According to HSE06, Mg2MnO4 (space group P4122) has an electronic dielectric constant of 4.03, an optical index n of 2.01, a birefringence δ of 0.019, a below-gap reflectance of 0.112 and an αe of 8.60 Å³ per formula unit.